GGA-PBE run on HfZrTiN3 (Imm2), (010) surface, 8.9 Å film (remark: doubtful: it includes the strain energy of another functional's geometry) finished: surface energy σ = 1.4 J m-2